1. Al5Co4Pt in P4/mmm, (110) slab, 4.0 Å thin film: DFT (PBEsol) workfunction 4.78 eV
2. CaIrPtSi2 in P4/nmm, (100) slab, 6.1 Å thin film: MVS workfunction 3.97 eV
3. PdTi5 in P4/mmm, (110) slab, 8.2 Å thin film: HSE12s workfunction 3.83 eV
4. BaSrMg2Bi4 in I4mm, (100) surface, 11.6 Å film: SOGGA workfunction 3.63 eV
5. zirconium disulfide, Cl_S in a sheet, 1/24 substitution: DFT-LDA (remark: doubtful) workfunction 5.45 eV
6. Mo3V5 in P4/mmm, (110) slab, 6.4 Å thin film: HISS workfunction 4.93 eV
7. LaScNi2Ga2 in P-3m1, (10-10) surface, 3.7 Å film: SOGGA workfunction 4.30 eV
8. Co2Ni2Pd in I4/mmm, (001) slab, 8.8 Å thin film: DFT (PBEsol) workfunction 4.79 eV
9. TaCoTe2 in P21/c, sheet, 1 layer: r2SCAN+D3(BJ) workfunction 4.49 eV
10. Ag2Zn3Ga2 in C2/m, (001) surface, 13.0 Å film: HSE06 hybrid DFT workfunction 4.42 eV
11. Mg6AuGa in I4/mmm, (100) surface, 4.9 Å film: HSE06 hybrid DFT (remark: doubtful) workfunction 3.88 eV
12. BiGa2Sn2 in I4/mmm, (101) slab, 11.2 Å thin film: r2SCAN meta-GGA workfunction 4.30 eV
13. CuTe2Ti6 in P-62m, (10-10) slab, 18.3 Å thin film: DFT-LDA workfunction 3.73 eV
14. BaNiP2V in I-4m2, (100) slab, 5.8 Å thin film: DFT (PBEsol) (remark: doubtful: the cells may differ in a second way, such as a distortion that only some of them made, so their differences needn't come from the stated change) workfunction 3.65 eV
15. Ba3Sr2In4 in P-3m1, (10-11) surface, 4.6 Å film: HSE06 hybrid DFT workfunction 2.67 eV
16. GeV in P213, (001) slab, 4.8 Å thin film: rMS-RPBEl workfunction 3.95 eV